Calculated properties

## gaseous SiCl3(OAc), name: (acetato)trichlorosilane
ωB97X-D3(BJ) results
largest Cl-Si-O angle: 155 degrees
O-Si-O angle: 50 degrees

## cubic hafnium mononitride [#225], lithium substitutional on hafnium, rich limits set by the pure elements or spontaneous vacancies, ignoring other compounds
r²SCAN results
remark: not checked against measurements
solution energy (Hf-rich, Li from bulk Li): -0.38 eV
solution energy (N-rich, Li from bulk Li): -1.26 eV

## amorphous In-Ga-Zn-O (In:Ga:Zn = 2:1:1), hydroxyl's O at interstitial H (charge -1; with two electrons trapped on metals)
HSE06 ΔSCF on r2SCAN geometries results
remark: a learned potential made the glass; without the cell's charged background, about 0.2 eV higher per unit of positive charge; most sites may ionize in a larger cell; some sites aren't minima in HSE06; most sites include a lasting rearrangement of the glass; most sites are probably less stable than at charge +1
core-level O 1s binding-energy shift (relative to its element's mean in the defect-free film, mean over the 3 sites where it's bonded to 1 In, 1 Ga and 1 Zn): 2.02 eV
core-level O 1s binding-energy shift (relative to its element's mean in the defect-free film, mean over the 3 sites where it's bonded to 1 In and 2 Zn): 0.81 eV

## one Li atom on free-standing pristine monolayer 1T-ZrS2
HSE06+rVV10 on r2SCAN+rVV10 geometries results
remark: the same calculation in r2SCAN+rVV10 missed its lab check; may not be converged
energy relative to the free atom (at the transition state for passing through): 0.68 eV

## amorphous In-Ga-Zn-O (In:Ga:Zn = 1:3:6), O atom (bonded to 1 Ga and 3 Zn at 1.86 to 2.47 Å), defect-free, quenched sample 4
HSE06 on r2SCAN geometries results
remark: such values missed their lab check; a learned potential made the glass
quadrupole coupling C_Q of ¹⁷O: 2.98 MHz

## amorphous InGaZnO₄ quenched at 3 K/ps, H atom (neighbours Zn at 1.69 Å (which has 4 O), Ga at 2.10 Å (4 O); nearest O at 2.20 and 2.25 Å) with the most spin in its sphere at interstitial H (charge 0; as H on metal; nearest metals Zn at 1.7 Å, Ga at 2.1 Å, Zn at 2.8 Å, Ga at 3.2 Å and In at 3.4 Å)
r²SCAN results
remark: a learned potential made the glass; this form is never the stable one in HSE06
net s spin on the atom (in its PAW sphere): 0.227 electrons

## Si(100) slab with H surface coverage of 8.5 atoms per square nanometre, built from the bare p(2×2) surface with buckled dimers, 1.18 nm² cell
r2SCAN+rVV10 results
remark: a rebuilt layer, which a real surface needn't reach; from a provisional projection
mean ICOHP of the intact back bonds to Si before the modification (surface Si bonded to 1 H of the added atoms): -5.59 eV
mean ICOHP of the intact back bonds to Si after the modification (surface Si bonded to 1 H of the added atoms): -5.35 eV

## adsorbate-free Cu(111), C atom (bonded to 3 H and Al, and to Cu of the surface) of intact adsorbed AlMe3, coverage 1.14 per nm²
PBEsol ΔSCF on r2SCAN+rVV10 geometries results
remark: its lab check passed, but had no case like this
core-level C 1s binding energy (from the Fermi level, calibrated to one measured line): 283.51 eV

## Cu₂O(100) slab with 5.6 bridge-bonded OH per nm² (native Cu oxide model), reaction O-H* + MoOF4 → O-MoF4(OH)*, 1.43 nm² cell
optB88-vdW//r2SCAN+rVV10 results
remark: r2SCAN+rVV10 missed its lab check on barriers; an electron probably moves on adsorption
activation barrier (from the adsorbed state): 1.19 eV

## hydroxylated α-cristobalite SiO₂(101) with 4.9 single silanols per nm², etch step (*O)2(*S)SiF + HF(g) + H2O(g) → (*O)(*S)SiF2 + *OH + H2O(g) (HF breaking the Si-O back bond, with H2O as the proton's relay; S in place of one of the site's O neighbours), 1.63 nm² cell
transition-state theory on RPBE//r2SCAN+rVV10 results
remark: r2SCAN+rVV10 missed its lab check on barriers; the products lie above the transition state
log10 of the rate constant of crossing the barrier in s⁻¹ (from the adsorbed state, 25 °C): -14.0
log10 of the rate constant of crossing the barrier in s⁻¹ (from the adsorbed state, 250 °C): -3.1
log10 of the rate constant of crossing the barrier in s⁻¹ (from the adsorbed state, 600 °C): 2.7

## amorphous In-Ga-Zn-O (In:Ga:Zn = 2:1:2), O atom (bonded to 1 In and 3 Zn; 3.51 Å from the defect) at interstitial H (charge +1; as a hydroxyl; nearest metals Zn at 2.5 Å, Zn at 2.5 Å, Zn at 2.5 Å, In at 2.6 Å and In at 2.7 Å)
r²SCAN results
remark: such values missed their lab check; a learned potential made the glass; the structure isn't a minimum in HSE06; the sign means little, as η is near 1
quadrupole coupling C_Q of ¹⁷O: 1.38 MHz
field-gradient asymmetry η: 0.92

## fcc Ir(111) with 3.9 × 10¹⁴ O atoms/cm², randomly deposited and annealed, mean of 2 samples, 102 Å² surface cell
r²SCAN results
mean Ir-O bond length between added atoms and the substrate: 2.05 Å

## F⁻-induced rupture of the Si–Si bond in the model SiGe cluster SiH₂(OH)-Si(SiH₃)₂GeH₃ in water, 3 further explicit waters, etchant at 1 mol/L, associative path
ωB97M-V/SMD//B3LYP-D4 results
remark: this method missed its lab check; in ωB97M-V/SMD it lies below a neighboring minimum, so is no barrier from that side; the vibrations don't confirm a saddle
Gibbs energy of the second transition state relative to the separated reactants (Si-Si breaks, 25 °C): 26.2 kJ/mol

## anatase TiO₂:Sc,V (1 Sc and 1 V at Ti sites, 16-formula-unit cell), lowest arrangement found, stress-free, space group P1, the ideal anatase cell's axes a ≤ b
GGA-PBEsol results
remark: not checked against measurements
lattice constant a: 3.778 Å
lattice constant b: 3.792 Å
lattice constant c: 9.543 Å
volume per formula unit: 34.17 Å³
largest deviation of a cell angle from 90°: 0.3 degrees

## HfO₂ in the tetragonal P42/nmc structure with Gd replacing 12.5% of the cations, charge-balanced by vacancies on 3.12% of the O sites, clamped to the polar phase's (111) plane at -2% biaxial strain, in its own lowest orientation, one quasi-random Hf28Gd4O62 cell
r²SCAN results
remark: not checked against measurements; the tetragonal cell is distorted, and is tetragonal only on average
shortest edge of the pseudocubic cell: 5.116 Å
middle edge of the pseudocubic cell: 5.121 Å
longest edge of the pseudocubic cell: 5.123 Å

## Ni3Al [Pm-3m], interstitial B, most stable site, B next to 6 Ni, B taken from B2H6 with release of H2
r2SCAN+rVV10 on rescaled r2SCAN geometries results
remark: not checked against measurements; run without spin, though r2SCAN would give the crystal moments
solution energy (without zero-point energy): -0.80 eV
solution energy (with zero-point energy from r2SCAN): -1.11 eV

## gas-phase reaction GaH2Br → GaH + HBr
r2SCAN-D4//PBE0-D3(BJ) results
remark: not checked against measurements; the saddle lies below the separated products
activation enthalpy at 298 K (one step): 192.0 kJ/mol

## pre-reaction complex of the gas-phase ligand exchange RhCl(PF₃)₂ + BH₃ → RhH(PF₃)₂ + BH₂Cl, singlet
ωB97X-D3(BJ) results
entropy at 298 K and 1 bar relative to the separated reactants: -147.6 J/(mol K)
Rh-B distance (additional bond between the two reactants): 2.09 Å
Rh-B Mayer bond order (additional bond between the two reactants): 0.76
total Hirshfeld charge on the first reactant's atoms: 0.12 e

## WO(OH)⁻(g) → WO(g) + OH⁻(g)
ωB97M-V//ωB97X-D3(BJ) results
remark: not checked against measurements; a ground state's spin is unsure
dissociation energy at 0 K: 4.60 eV

## PtF₅ adsorbed at the (011) face of PtSi with Si termination (axis convention b < a < c)
optB88-vdW//rev-vdW-DF2 results
remark: the same calculation in rev-vdW-DF2 missed its lab check on binding energies; some starts fell apart, so it may be short-lived
harmonic free energy of adsorption at 10 Pa (200 °C): -5.19 eV
harmonic free energy of adsorption at 10 Pa (300 °C): -4.92 eV
harmonic free energy of adsorption at 10 Pa (400 °C): -4.66 eV

## HI(ads) on surface-fluorinated monoclinic-phase HfO₂(1̄11) with 18.3 F per 100 Å², coverage 0.76 per nm², intact
r2SCAN+rVV10 results
remark: the surface is metastable, as it has a lower form; a bond of the surface opens
deformation energy of the surface: 0.18 eV
deformation energy of the adsorbate: 0.00 eV
interaction energy of the deformed adsorbate and surface: -0.57 eV
nonlocal dispersion term of the adsorption energy: -0.22 eV
zero-point energy change on adsorption: 0.04 eV
highest harmonic wavenumber of the adsorbate: 2291 cm-1

## hydrolysis of the Si–O bond of Si(OSiH₃)₂(CH₃)-OSiH₃ (a low-k organosilicate cluster model) in aqueous solution, 3 further explicit waters, in pure water, associative path
ωB97M-V/C-PCM//B3LYP-D4 results
remark: this method missed its lab check
Gibbs energy of the reactant complex relative to the separated reactants (25 °C): 31.0 kJ/mol
Gibbs energy of the first transition state relative to the separated reactants (Si-O forms and 2 H transfers, 25 °C): 123.5 kJ/mol
Gibbs energy of the first intermediate relative to the separated reactants (adduct, 25 °C): 114.2 kJ/mol
Gibbs energy of the second intermediate relative to the separated reactants (adduct, 25 °C): 102.4 kJ/mol
Gibbs energy of the third transition state relative to the separated reactants (Si-O breaks and 3 H transfers, 25 °C): 117.6 kJ/mol
Gibbs energy of the product complex relative to the separated reactants (25 °C): 34.2 kJ/mol

## adsorbate-free W(110), O atom (in Cl2MoO; bonded to Mo, and to W of the surface) of the adsorbed product of the step MoO2Cl2 → MoOCl2* + O*, coverage 0.88 per nm²
PBEsol ΔSCF on r2SCAN+rVV10 geometries results
remark: its lab check passed, but had no case like this; the product may have lower forms
core-level O 1s binding energy (from the Fermi level, calibrated to one measured line): 530.25 eV

## OH-terminated wurtzite ZnO(0001) with a bridging hydroxyl density of 5.6 nm⁻², butanethiol adsorbed, 1.08 nm² cell
transition-state theory on rev-vdW-DF2//r2SCAN+rVV10 results
remark: not checked against measurements; includes a rearrangement of the surface; the polar slab has an unscreened field
Arrhenius activation energy of molecular desorption (250 °C): 0.54 eV
log10 of the rate constant of molecular desorption in s⁻¹ (150 °C): 10.8
log10 of the rate constant of molecular desorption in s⁻¹ (250 °C): 12.1
log10 of the rate constant of molecular desorption in s⁻¹ (350 °C): 12.9

## europium-doped HfO₂ in the polar Pca2_1 phase, Eu on 12.5% of cation sites with compensating V_O on 3.12% of O sites, stress-free, one quasi-random Hf28Eu4O62 cell, single domain, axis 1 the long one and 3 along the polarization as counted from fluorite
r2SCAN+rVV10 results
remark: not checked against measurements
elastic constant C44: 80 GPa
elastic constant C55: 59 GPa
elastic constant C66: 105 GPa

## amorphous Ga-Zn oxide (Ga:Zn = 1:2), O atom (bonded to 2 Ga and 1 Zn at 1.80 to 2.30 Å), defect-free, quenched sample 1
r²SCAN results
remark: such values missed their lab check; a learned potential made the glass
quadrupole coupling C_Q of ¹⁷O: -4.53 MHz
field-gradient asymmetry η: 0.86

## AlN [P63mc], recoiling Al atom, wurtzite structure, bonded to 4 N, 192-atom cell at 0 K, kicked along [0.91 -0.22 -0.69 -1], 48° from pointing at a bonded neighbour, on a line that passes 0.9 Å from the N atom 4.3 Å ahead, one trajectory after a recoil of 42.8 eV
r2SCAN molecular dynamics results
kinetic energy of the struck atom (at 35.96 fs): 2.43 eV
kinetic energy of the struck atom (at 55.82 fs): 0.57 eV
kinetic energy of the struck atom (at 81.74 fs): 0.15 eV
kinetic energy of the struck atom (at 121.57 fs): 0.04 eV
kinetic energy of the struck atom (at 182.83 fs): 0.06 eV
kinetic energy of the struck atom (at 270.62 fs): 0.19 eV

## amorphous Al2O3 with 7.2 OH per nm², C atom (bonded to 3 H and C) of intact adsorbed MeCHO, coverage 0.90 per nm²
PBEsol ΔSCF on r2SCAN+rVV10 geometries results
remark: not checked against measurements; one small patch, and a learned potential made the glass; the surface is metastable, as it has a lower form; at best metastable, as a reacted form is lower; less sure, as electrons probably drifted into a level that the hole pulls down
core-level C 1s binding-energy shift (relative to C bonded to 3 H and C in gaseous MeCHO): -0.06 eV

## Al-terminated TiAl(110) surface (γ phase) dosed with Ti(CH₃)Cl₃ and then AlH(CH₃)₂ during thermal ALD of TiAl, doses: 10 Pa for 2 s then 100 Pa for 10 s, with 5 s purges
a mean-field microkinetic model on optB88-vdW//rev-vdW-DF2 (worse than guessing on published processes) results
remark: this model missed its lab check; growth from the precursor alone may be false; the model has no sink for the precursor's carbon, so any that stays limits growth; some by-products' volatility is assumed; saturation is unsure, as dense layers rebuild the surface; no growth of TiAl, with solid TiC favoured; that may be false, as this functional puts deposition too far uphill; not yet steady
net Al growth per cycle (100 °C): -0.0091 atoms/nm²
net Ti growth per cycle (100 °C): 0.013 atoms/nm²

## the gas-phase ion-pair formation e⁻ + WMe4 → WMe3⁺ + CH3⁻ + e⁻
PBE0-D3(BJ)//ωB97X-D3(BJ) results
remark: not checked against measurements; a ground state's spin is unsure
thermochemical threshold energy at 0 K: 9.89 eV

## amorphous In-Ga-Zn oxide (In:Ga:Zn = 3:1:1), O atom (neighbours In at 2.13 Å (which has 6 O), Ga at 2.13 Å (5 O), In at 2.16 Å (6 O), In at 2.17 Å (6 O)), defect-free, quenched sample 1, 1 eV broadening, energy scale calibrated to ZnO's measured peak
r2SCAN with half a core hole results
remark: such values missed their lab check; a learned potential made the glass
onset of the O K-edge absorption (where the cross-section reaches 0.25 Mb): 531.55 eV
centroid of the O K-edge absorption (over 528 to 548 eV): 538.55 eV
peak energy of the O K-edge absorption (1st of 3 peaks): 534.1 eV
peak energy of the O K-edge absorption (2nd of 3 peaks): 538.5 eV
peak energy of the O K-edge absorption (3rd of 3 peaks): 540.3 eV

## cubic rubidium [#229], r2SCAN structure
HSE results
product ρλ of resistivity and mean free path (constant mean free path): 26.4 ×10⁻¹⁶ Ω m²